First-principles data

According to GGA-PBEsol, substitutional hafnium on the titanium site (HfTi) in Zn3Ti3N (space group No. 227) (1/12 substitution) has a N(E) within ~0.4 eV of EF of 0.713 states/eV per atom. At the LDA level, Hg19Cs5 (space group No. 87) shows a N(E) within ~0.4 eV of EF of 0.428 states/eV per atom. At the AM05 level, GaAu4La2Ge3 (space group No. 115) shows a N(E) within ~0.4 eV of EF of 0.369 states/eV per atom. At the HISS level, a neutral palladium monovacancy (VPd) in GaPd3Ca2 (space group No. 166) (24-atom supercell) shows a N(E) within ~0.4 eV of EF of 0.332 states/eV per atom. According to MS-PBEl, a neutral sulfur antisite on the selenium site (SSe) (site 5 of 5) in W2Nb2S3Se5 (space group No. 6) (24-atom supercell) has a N(E) within ~0.4 eV of EF of 0.416 states/eV per atom. At the r2SCAN+SOC level, WHfSi (space group No. 62) shows a N(E) within ~0.4 eV of EF of 0.354 states/eV per atom. At the GGA-PBEsol level, a neutral Sr vacancy in Sr2Au3Zn4Al (space group P-4m2) (30-atom cell) (remark: doubtful: it relaxed to a cell whose proportions differ from the given one's by over 8%) shows a N(E) within ~0.4 eV of EF of 0.416 states/eV per atom. At the HSE level, a neutral sulfur antisite on the tin site (SSn) in SnCdS2 (space group No. 123) (32-atom supercell) shows a N(E) within ~0.4 eV of EF of 0.176 states/eV per atom.